Calculated properties

Compound & Space group & Case & Method & Remark & Binding energy (positive if they attract) [eV] \\
\hline
Cu & Fm-3m & Zr-H pair (Zr on Cu's site and interstitial H), 108-site supercell, 3.13 Å apart, sharing 3 host neighbours, H beside 6 Cu & r²SCAN & not checked against measurements & -0.115 \\